{"compound": "reaction MoOCl3(g) + 3/2 HCHO(g) → Mo(s) + CO2(g) + 1/2 CO(g) + 3 HCl(g)", "method": "optB88-vdW//rev-vdW-DF2", "remark": "this method missed its lab check, putting depositions too far uphill", "reaction energy (electronic) [eV]": 0.55, "Gibbs free energy change at 200 °C for gaseous reactants and products each at 1 bar [eV]": -0.59, "Gibbs free energy change at 300 °C for gaseous reactants and products each at 1 bar [eV]": -0.80, "Gibbs free energy change at 400 °C for gaseous reactants and products each at 1 bar [eV]": -1.00}